tolbachite (CuCl2) (C2/m): calculated and measured properties

Lattice thermal conductivity at 300 K: calculated: r2SCAN+rVV10 5.2 W/(m K) | lab: 5.4 W/(m K) (thermal conductivity, monoclinic, polycrystal, 298 K)